DFT results

DFT-HSE06 gives Y4Lu4C3N (space group C2/m, no. 12) a cell volume per atom of 21.4 Å³/atom.

HISS gives the (110) surface of RhCoZnSn (space group F-43m) (4.3 Å film) an electronic DOS in a window of about ±0.2 eV centered on the Fermi energy of 0.411 states/eV per atom, a spin polarization near the Fermi level of 8.85 % and a maximum local spin moment of 1.981 μ_B.

DFT (LDA) gives the (001) surface of USb (space group Fm-3m) (12.2 Å film) a net magnetization of 1.30 μB per atom.

DFT-PBEsol predicts that the (100) surface of stannite Ag2CdGeSe4 (space group I-42m) (5.9 Å film) has a CBM depth below vacuum of 4.41 eV.

r²SCAN+rVV10 predicts that NiCu3 (space group P4/mmm, no. 123) has an E_form of 0.03 eV atom⁻¹.

r²SCAN+SOC gives the Au_Pd defect in A15 V3Pd (1-in-8 replacement) an electronic DOS in a window of about ±0.4 eV centered on the Fermi energy of 1.274 states/eV per atom.

DFT-r2SCAN predicts that Ti3Se4 (space group C2/m, no. 12) has a cell parameter a of 13.52 Å, a lattice parameter b of 3.559 Å, a lattice parameter c of 6.492 Å, a ρ_calc of 5.556 g/cm3, a mean nearest-neighbour distance of 2.555 Å and a conventional-cell β of 118.5 °.

DFT (LDA) gives Ge substituting for As in Cu3AsS2Se2 (space group Fmm2) (1 in 4) an electronic DOS in a window of about ±0.4 eV centered on the Fermi energy of 0.368 states/eV per atom.

DFT-r2SCAN predicts that a sheet of Mg2SeI2 has an ionization potential (IP) of 6.48 eV.

r²SCAN+SOC predicts that the neutral V_Ba defect in BaCaIr2N2 (space group P-4m2, no. 115) (24-site supercell) (remark: doubtful) has an electronic DOS in a window of about ±0.4 eV centered on the Fermi energy of 0.429 states/eV per atom.

DFT-HSE06 gives vanadium replacing Au in beta-Ti3Au (space group Pm-3n, no. 223) (1-in-8 replacement) an energy of substitution of 2.40 eV.

r²SCAN+D3(BJ) gives Al substituting for Si in 1T-SiTe2 (space group P-3m1) (4.17% Al) an electronic DOS in a window of about ±0.4 eV centered on the Fermi energy of 0.433 states/eV per atom.

DFT-r2SCAN predicts that Mn2Ir2Ni5 (space group C2/m, no. 12) has a calculated band gap of 0.00 eV.

DFT-r2SCAN predicts that a neutral Mo-on-Bi antisite in MoBiF6 (space group R-3) (32-atom cell) has a net spin magnetisation per cell of 15 μ_B and a maximum local spin moment of 2.058 μ_B.

DFT-r2SCAN predicts that LaRh3In4 (space group Im-3m) has an electronic DOS in a window of about ±0.4 eV centered on the Fermi energy of 1.086 states/eV per atom.

DFT-r2SCAN gives Co2Ni3 (space group I4/mmm) an E_form of -0.02 eV atom⁻¹.

DFT-PBEsol gives Ga2Al3P5 (space group Cm, no. 8) an E_form of -0.50 eV atom⁻¹.

mBEEF predicts that the Pt_Pd defect in TiPdTe4 (space group P-3m1, no. 164) (1-in-4 replacement) has an electronic DOS in a window of about ±0.4 eV centered on the Fermi energy of 0.557 states/eV per atom.

DFT-r2SCAN gives a neutral P-on-In antisite (next to 4 As) in In8PAs6Sb (space group Fmm2) (32-atom cell) a net spin magnetisation per cell of 0.000 μ_B and a maximum local spin moment of 0.000 μ_B.

DFT-r2SCAN gives a (100) film of HfZrTa2Si2 (~8 Å thick, outermost Ta replaced by Ti) an electronic DOS in a window of about ±0.2 eV centered on the Fermi energy of 0.946 states/eV per atom.

DFT-r2SCAN gives the B_C defect (site 2 of 2) in Ti8C3N4 (space group C2/m, no. 12) (1-in-6 replacement) a cell parameter a of 8.545 Å, a lattice parameter b of 8.559 Å, a lattice parameter c of 6.041 Å, an average distance from the dopant site to its 6 nearest neighbors of 2.163 Å and a volume change per atom of 0.739 %.

DFT-HSE06 predicts that Li2Sb (space group P31c, no. 159) has a calculated energy of the lowest unoccupied state relative to the highest occupied state of 0.000 eV.

DFT-PBEsol predicts that SrCaTi2F12 (space group R-3m, no. 166) has an E_form of -3.60 eV atom⁻¹.

optB88-vdW gives YAgSSe (space group Cmm2) a calculated maximum gap around the Fermi energy of 1.017 eV and a calculated energy of the lowest unoccupied state relative to the highest occupied state of 1.017 eV.

DFT-HSE06 predicts that Zr2Ir6B (space group Fm-3m) has a cell volume per atom of 14.5 Å³/atom.

DFT-PBEsol predicts that the Pb_Lu defect in zircon-type LuVO4 (1-in-6 replacement) has a cell parameter a of 7.039 Å, a lattice parameter c of 6.223 Å, an average distance from the dopant site to its 8 nearest neighbors of 2.405 Å and a volume change per atom of 1.702 %.

DFT (LDA) predicts that the P_Se defect (site 3 of 3) in TiSe3 (space group P21/m, no. 11) (1-in-24 replacement) (remark: doubtful: it includes the strain energy of another functional's geometry) has an energy of substitution of 1.39 eV.

SCAN gives the Au_Nb defect in 2H-NbS2 (1-in-8 replacement) (remark: doubtful: it includes the strain energy of another functional's geometry) an energy of substitution of 4.07 eV.

r²SCAN+rVV10 predicts that the (100) surface plane of HfRuNiSi2 (space group I-4m2, no. 119) (5.7 Å thick film) has a calculated band gap of 0.00 eV.

PET-MAD-S 1.6 (machine-learned potential) gives K5H4F (space group Immm, no. 71) a lowest zone-centre optic mode frequency (negative when imaginary) of 80.82 cm-1.

GFN1-xTB (tight binding) predicts that a neutral Ge vacancy (3-fold site) in Ge2Si5C5 (space group P3m1) (48-atom cell) has an electronic DOS in a window of about ±0.4 eV centered on the Fermi energy of 0.177 states/eV per atom.

DFT-HSE06 predicts that the (100) surface of Si2CSn (space group Fmm2) (5.5 Å film) has a calculated min. direct gap of 0.954 eV.